First-principles data

Q: What does rev-vdW-DF2 give for WNbSi4 (C2/m) (+1.5% uniaxial deformation along [010])?
A: The average DOS within approximately ±0.2 eV of the Fermi level is 0.256 states/eV per atom.

Task: estimate the GGA-PBEsol result for Pd3Au (Pm-3m) (same cell size and shape as AuCu3) (remark: doubtful).
Answer: average DOS within approximately ±0.2 eV of the Fermi level 1.086 states/eV per atom

Task: estimate the GGA-PBE result for bcc Ag.
Answer: average DOS within approximately ±0.2 eV of the Fermi level 0.288 states/eV per atom, Fermi velocity averaged over the Fermi surface 13.71 10⁵ m/s, c11 84.41 GPa, c12 93.36 GPa and c44 53.99 GPa

Task: estimate the vdW-DF-cx result for NbMoSe2Te2 (P3m1).
Answer: average DOS within approximately ±0.2 eV of the Fermi level 0.572 states/eV per atom

Q: What does GGA-PBE give for VNbO4 (Cmmm) (+2% uniaxial strain along [010])?
A: The average DOS within approximately ±0.2 eV of the Fermi level is 0.525 states/eV per atom, the spin polarization P close to the Fermi level is 82.13 %, the largest local spin magnetic moment μ_spin is 1.596 μB, the total energy per atom referenced to zero strain is 3.947 meV/atom and the uniaxial stress σ (positive in tension) is 5.938 GPa.

Q: What does r²SCAN give for Au (Fm-3m) (external pressure of 16 GPa)?
A: The average DOS within approximately ±0.2 eV of the Fermi level is 0.256 states/eV per atom and the Fermi velocity averaged over the Fermi surface is 14.64 10⁵ m/s.

Task: estimate the GGA-PBE result for Sn4SiGe5 (Imm2) (+3% uniaxial deformation along [010]).
Answer: average DOS within approximately ±0.2 eV of the Fermi level 0.122 states/eV per atom, total energy per atom referenced to zero strain 5.719 meV/atom and uniaxial stress σ (positive in tension) 2.083 GPa

Task: estimate the LDA result for SnOS (P4/nmm).
Answer: average DOS within approximately ±0.2 eV of the Fermi level 0.473 states/eV per atom